DFT results

orthorhombic SrIn2Te2Se2 in Cccm; r²SCAN+rVV10; pressure derivative of the band gap -45.3 meV/GPa; theoretical dE_g/d ln V 1.24 eV; modulus of hydrostatic compression 27.3 GPa
Ag5ZnGa2 in Immm; DFT (r2SCAN); unscreened Drude ħω_p 6.95 eV; minimum Drude plasma frequency over polarization directions 5.90 eV; energy of the lowest plasmon mode 9.46 eV; plasmonic figure of merit −ε′/ε″ at 633 nm 1.1; absorptance averaged over the solar spectrum in the opaque limit 20 %; daylight transmission at 10 nm thickness 22 %
orthorhombic Ba2SrBi6Ta6O27 in Immm; DFT (r2SCAN); average volume per atom 14 Å3/atom
MgPt4Ge2 in P42/mnm; DFT (r2SCAN); color coordinate L* 79; CIE 1976 a* coordinate -3; b* (CIELAB color) 3; CIELAB chroma C* 4
monoclinic RbY(SO4)2 in P2/c; r²SCAN shifted to the HSE06 gap; n at 589 nm along the indicatrix axis 24° from the crystallographic c axis 1.59; refractive index along the b axis at 589 nm 1.63; n(589 nm) at 18° from the a axis 1.64
rhombohedral La-Hf-Pd compound LaHfPd2 in R-3m; DFT (r2SCAN); interband imaginary permittivity ε″ at 3 eV 10; interband imaginary permittivity ε″ at 5 eV 8.8
Cu2InGe in P21/m; DFT (r2SCAN); K0 80 GPa
rhombohedral Y4Si3S12 in R3c; DFT (r2SCAN); mean Y Bader volume 14.8 Å^3; mean Si Bader volume 5.5 Å^3; mean S Bader volume 27.1 Å^3